Computed values

non-crystalline Al$_{2}$O$_{3}$ with 7.2 surface OH groups per square nanometer, reaction SiH2Cl2 → SiH2Cl* + Cl*, supercell area 1.11 nm², p$_{gas}$ = 10 Pa | transition-state theory on optB88-vdW//r²SCAN+rVV10 (remark: r2SCAN+rVV10 missed its lab check on sticking probabilities; includes a surface proton's move; one patch of a glass that a learned potential made; other bonds change too; the slab has a lower form; with estimated vibrations) | log10 of the rate constant from the adsorbed state in s⁻¹ at 250 °C 7.8
non-crystalline SiO$_{2}$ with 4.1 surface OH groups per square nanometer, reaction [C2H3O2]* + Ru(chd)(CO)3 → [C2H3O2]Ru(chd)(CO)2* + CO (Ru(chd)(CO)3 = tricarbonyl(1,3-cyclohexadiene)ruthenium) at a full inhibitor layer of acetic acid (bound by AcOH + OH* → C2H3O2* + H2O; 3.4 per nm²), less one molecule per cell,, supercell area 1.45 nm², p$_{gas}$ = 10 Pa | transition-state theory on ωB97M-V//r²SCAN+rVV10 (remark: not checked against measurements; from a constrained structure, not a true saddle; one patch of a glass that a learned potential made; the slab has a lower form; with estimated vibrations) | log10 of the rate constant from the adsorbed state in s⁻¹ at 250 °C -1.9
amorphous Si$_{3}$N$_{4}$ with 4.3×10¹⁴ cm⁻² NH$_{2}$ and 4.3×10¹⁴ cm⁻² NH, reaction NH2* + EtOH → OEt* + NH3 (EtOH = ethanol), supercell area 1.16 nm², p$_{gas}$ = 10 Pa | transition-state theory on optB88-vdW//r²SCAN+rVV10 (remark: r2SCAN+rVV10 missed its lab check on sticking probabilities; its edge-sharing tetrahedra may be unusually reactive; one patch of a glass that a learned potential made; the slab has a lower form; with estimated vibrations) | log10 of the rate constant from the adsorbed state in s⁻¹ at 250 °C -4.0
Ru(0001) (clean surface), reaction HfCp(NMe2)3 → Hf(C5H5)(NMe2)2* + NMe2* (HfCp(NMe2)3 = (cyclopentadienyl)tris(dimethylamido)hafnium) at a full inhibitor layer of bis(dimethylamino)dimethylsilane (bound by SiMe2(NMe2)2 → SiC6H17N2* + ½ H2; 1.9 per nm²), supercell area 1.57 nm², p$_{gas}$ = 10 Pa | transition-state theory on rev-vdW-DF2//r²SCAN+rVV10 (remark: not checked against measurements; an unconfirmed saddle; the inhibitors move aside, over an unknown barrier; with estimated vibrations) | log10 of the rate constant from the adsorbed state in s⁻¹ at 250 °C -18.7
W(110) (clean surface), reaction SiMe2Cl2 → SiC2H6* + Cl* + Cl* (SiMe2Cl2 = dichlorodimethylsilane), supercell area 1.13 nm², p$_{gas}$ = 10 Pa | transition-state theory on optB88-vdW//r²SCAN+rVV10 (remark: r2SCAN+rVV10 missed its lab check on sticking probabilities; with estimated vibrations) | log10 of the rate constant from the adsorbed state in s⁻¹ at 250 °C 8.0
non-crystalline HfO$_{2}$ with 6.7 surface OH groups per square nanometer, reaction AlMe2(OiPr) → AlMe(OiPr)* + Me* (AlMe2(OiPr) = isopropoxodimethylaluminium), supercell area 1.19 nm², p$_{gas}$ = 10 Pa | transition-state theory on ωB97M-V//r²SCAN+rVV10 (remark: r2SCAN+rVV10 missed its lab check on sticking probabilities; includes a rearrangement of the surface; one patch of a glass that a learned potential made; with estimated vibrations) | log10 of the rate constant from the adsorbed state in s⁻¹ at 250 °C 5.1
bare TiN(100), reaction [C5HF6O2]* + Ru(tmm)(CO)3 → [C5HF6O2]Ru(tmm)(CO)2* + CO (Ru(tmm)(CO)3 = tricarbonyl(trimethylenemethane)ruthenium) at a full inhibitor layer of hexafluoroacetylacetone (enol) (bound by Hhfac → C5HO2F6* + ½ H2; 2.8 per nm²), less one molecule per cell,, 1.78 nm² cell, gas at 10 Pa | transition-state theory on rev-vdW-DF2//r²SCAN+rVV10 (remark: not checked against measurements; a structure isn't fully relaxed; from a constrained structure, not a true saddle; its electronic state is in doubt; with estimated vibrations) | log10 of the rate constant from the adsorbed state in s⁻¹ at 250 °C -20.7